We ran r2SCAN and HSE06 on MnC4N6 (Pnnm) and found that its static k value is 5.
We ran r2SCAN and r2SCAN+rVV10 on chalcopyrite InAlAs2 and found that its static k value is 12.
We ran DFT-r2SCAN on ThO2 (Fm-3m) and found that its static k value is 21. When it is measured, the static permittivity is 18.6 (bulk material).
When ZnTiNb2O8 (P2) is calculated with DFT-r2SCAN, the static k value is 101.
When NaAuF4 (I4/mcm) is calculated with DFT-r2SCAN, the static k value is 5.
We ran DFT-r2SCAN on GaTiSbO6 (P42nm) and found that its static k value is 23.
We ran DFT-r2SCAN on In(SeO3)F (P21/m) and found that its static k value is 8.
We ran DFT-r2SCAN on MgO and found that its static k value is 10. As measured, it has a static permittivity of 9.65.
When BaAgSb (P-6m2) is calculated with r2SCAN and r2SCAN+rVV10, the static k value is 19.
We ran r2SCAN and r2SCAN+rVV10 on Cs2HgSe2 (Pbam) and found that its static k value is 7.
We ran r2SCAN+U and HSE06 on SrNiF5 (C2/c) (remark: has imaginary modes) and found that its static k value is 5.
When Ba2AlMoO6 (I4/mmm) is calculated with r2SCAN+U and HSE06, the static k value is 27.